DFT results

Calculations on a neutral Y_{In} center (site 2 of 2) in KYIn₂Br₆ (R3) (30-atom supercell) with DFT-LDA (remark: doubtful: the moment doesn't fit the electron count, so bands are partly filled on this k-mesh) yield a net spin moment of the cell of 1.72 μB and a largest spin moment on one atom of 0.278 μB.
Calculations on a neutral V_{Cu} center in YCu₄Ga₈ (C2/m) (26-atom cell, μi = μi(pure element)) with MACE-MPA-0 (machine-learned potential) yield a formation energy of 0.21 eV.
Calculations on the Na₂PdH₆(111) surface (Fm3̄m) (16.7 Å thick) with r2SCAN-L yield an ionization energy of 5.84 eV.
With HSE06 hybrid DFT, we obtain for the (010) surface of RaN2 (C2/c) (4.5 Å film) (remark: doubtful: it includes the strain energy of another functional's geometry) a surface energy of 0.60 J/m2.
Calculations on a Rh_{In} center in L12 Pt₃In (substitution level 1/8) with optB88-vdW (remark: doubtful: it includes the strain energy of another functional's geometry) yield a substitution energy of 1.84 eV.
With r2SCAN meta-GGA, we obtain for Co substituting for Si (site 3 of 6) in GeSi3C (R3m) (1 in 18) a lattice constant a of 3.432 Å, a lattice constant c of 45.70 Å, a mean distance from the doped site to its 4 nearest neighbours of 2.224 Å and a change in volume per atom of -5.910 %.
With GGA-PBEsol, we obtain for a Mn_{V} center in NbVW₂ (F4̄3m) (substitution level 1/8) a density of states within about 0.4 eV of the Fermi level of 0.755 states/eV per atom.
With HSE06 hybrid DFT, we obtain for La₂Ni₃Si₂ (C2/m) a density of states within about 0.2 eV of the Fermi level of 0.529 states/eV per atom.
Calculations on a Bi_{Se} center (site 6 of 6) in InSe₃ (P1) (x_Bi = 2.78%) with HSE06+D3(BJ) yield a calculated widest gap near the Fermi level of 0.896 eV, a calculated gap between filled and empty levels of 0.896 eV, a net spin moment of the cell of 1 μB and a largest spin moment on one atom of 0.305 μB.
Calculations on the (010) surface of Be2ZnTe3 (Cc) (18.3 Å film) with r2SCAN meta-GGA yield a surface energy of 0.39 J/m2.
Calculations on a neutral V_{Pt} center (site 2 of 6) in Pt₃Ag₂ (P1) (30-atom supercell) with GGA-PBEsol yield a density of states within about 0.4 eV of the Fermi level of 0.865 states/eV per atom.
With GGA-PBEsol, we obtain for the PtNi₂(100) surface (C2/m) (7.7 Å thick) a net magnetic moment of 0.64 μB/atom.
Calculations on the (10-10) surface of SnAs (P63/mmc) (6.9 Å film) with r2SCAN+D3(BJ) (remark: doubtful) yield a density of states within about 0.2 eV of the Fermi level of 0.372 states/eV per atom.
Calculations on a neutral V_{Sc} center in Sc₂HfB₆ (P6/mmm) (27-atom cell, μi = μi(pure element)) with r2SCAN meta-GGA yield a formation energy of 5.28 eV.
Calculations on a Ti_{Mn} center in Sr₂Mn₂O₅ (Pbam) (substitution level 1/8) with r2SCAN meta-GGA (remark: not the ground state) yield a lattice constant a of 5.535 Å, a lattice constant b of 10.79 Å, a lattice constant c of 3.855 Å, a mean distance from the doped site to its 5 nearest neighbours of 1.906 Å and a change in volume per atom of 1.224 %.
Calculations on Au₇Cu₂ (P3̄1m) with HSE06 hybrid DFT yield a density of states within about 0.4 eV of the Fermi level of 0.232 states/eV per atom.
With r2SCAN+D3(BJ), we obtain for a neutral V_{I} center (next to 1 Mn and 2 Pb) in PbMn₂I₆ (C2/m) (36-atom supercell) a calculated widest gap near the Fermi level of 1.093 eV and a calculated gap between filled and empty levels of 0.593 eV.
With GGA-PBEsol, we obtain for the (001) surface of layered perovskite Sr2RuO4 (I4/mmm) (6.3 Å film) a surface energy of 0.75 J/m2.
With HSE06 hybrid DFT, we obtain for the PtSeTe(010) surface (C2/m) (8.0 Å thick) a calculated band gap of 0.00 eV.
With HISS, we obtain for La2Pd4AgGa3 (P-4m2) a calculated band gap of 0.00 eV.
With HISS, we obtain for the Mn₂FeAs(110) surface (F4̄3m) (4.0 Å thick) a net magnetic moment of 2.74 μB/atom.
With PET-OMat-S (machine-learned potential), we obtain for the molybdenum dinitride(112̄0) surface (P6̄m2) (8.7 Å thick) a surface energy of 2.50 J/m2.
With r2SCAN+rVV10, we obtain for the molybdenum diphosphide(100) surface (Cmc2₁) (6.2 Å thick) a density of states within about 0.2 eV of the Fermi level of 0.720 states/eV per atom.
With OFR2, we obtain for a Zr_{Ti} center (3-fold site) in Ti₂Mo₂S₇Te (P3m1) (substitution level 1/8) (remark: doubtful: it includes the strain energy of another functional's geometry) a substitution energy of -0.07 eV.
With PBEsol+DMFT, we obtain for Y3RuAl3Sn2 (P-62m) a largest lasting moment of a d shell in the paramagnet of 0.065 μB, a largest instantaneous moment of a d shell of 1.448 μB and a mass enhancement of the quasiparticles of 1.025.
With GGA-PBEsol, we obtain for a Bi_{Se} center in a sheet of Mo₂SSeTe₂ (substitution level 1/6) (remark: doubtful) a work function of 4.95 eV.
Calculations on BiSbO4 (I41/a) with MACE-MPA-0+D3(BJ) (machine-learned potential) yield a highest zone-centre vibration of the computed cell of 688.6 cm⁻¹.
With BLYP, we obtain for Ca2CoNiO2 (I-42m) a net magnetic moment of 0.17 μB/atom.
Calculations on Al substituting for Ga (next to 4 Sb) in Ga7P2As2Sb3 (P1) (1 in 14) with BLYP+D3(BJ) (remark: doubtful: it includes the strain energy of another functional's geometry) yield a substitution energy of -0.20 eV.
With HISS, we obtain for the BaSr₂CrF₈(110) surface (P1̄) (3.5 Å thick) a calculated band gap of 5.77 eV.
Calculations on CdHfTiO₅ (Cmc2₁) with r2SCAN meta-GGA (remark: doubtful) yield a mean electron effective mass of 3.96 m_e.
Calculations on S substituting for Te in PdTe2 (Pa-3) (1 in 16) with SCAN (remark: doubtful: it includes the strain energy of another functional's geometry) yield a substitution energy of 0.49 eV.